Calculated properties

Task: estimate the r²SCAN+rVV10 result for Na2BCl5 (Cm, no. 8).
Answer: m* of holes at 20° from the normal to (100) 8.6 m_0, hole effective mass at 20° from the c axis 12 m_0 and hole mass along the b-axis 14 m_0

Task: estimate the r²SCAN+rVV10 result for Tl5Se2Br (I4/mcm, no. 140).
Answer: calculated band gap Eg 0.41 eV

Task: estimate the r2SCAN result for Ag5Zn2Ga2 (P-1, no. 2).
Answer: formation enthalpy 0.02 eV/atom

Task: estimate the r²SCAN+rVV10 result for CrB6H16 (P-1, no. 2).
Answer: Vzz at the Cr nucleus -2.67 ×10²¹ V/m², quadrupole asymmetry parameter for chromium 0.99, magnitude of e²qQ/h at the Cr site 9.68 MHz and max. NQR freq. (Cr) 5.58 MHz

Q: What does r2SCAN give for Ni6IrPt (P4/mmm)?
A: The reflectivity at 450 nm is 69 %, the reflectivity at 550 nm is 69 %, the reflectivity at 633 nm is 69 % and the reflectivity at 650 nm is 69 %.

Q: What does r2SCAN give for delta-Ni2Al3?
A: The dip position in the reflection spectrum is 460 nm and the R at the reflectance dip is 37 %.

Q: What does r²SCAN+U give for CrSnF4 (C2/c, no. 15)?
A: The hole effective mass at 13° from the c axis is 2.5 m_0, the hole mass along the b-axis is 7.0 m_0 and the m* of holes at 13° from the normal to (100) is 11 m_0.

Task: estimate the r²SCAN+rVV10 result for Cs3AuTe (P21/m).
Answer: dNN(Au–Au) 2.90 Å, dNN(Cs–Au) 3.43 Å and dNN(Cs–Te) 3.72 Å

Task: estimate the r²SCAN+U+rVV10 result for MnPtI6 (P-31m, no. 162).
Answer: formation enthalpy -0.39 eV/atom

Q: What does r2SCAN give for EuAuP (P63/mmc, no. 194)?
A: The interband ε2 averaged over 800–2500 nm is 15.

Task: estimate the r²SCAN+U result for Pb2BiFeO6 (C2/m).
Answer: Pb 6s orbital occupancy per atom 1.9, DOS-weighted average of E − E_VBM over occupied Pb 6s states -5.57 eV, Pb 6p orbital occupancy per atom 0.9, DOS-weighted average of E − E_VBM over occupied Pb 6p states -3.01 eV, Bi 6s orbital occupancy per atom 1.0 and DOS-weighted average of E − E_VBM over occupied Bi 6s states -9.43 eV

Task: estimate the r2SCAN result for CaGaF6 (Fm-3m, no. 225).
Answer: F local moment 0.16 Bohr magnetons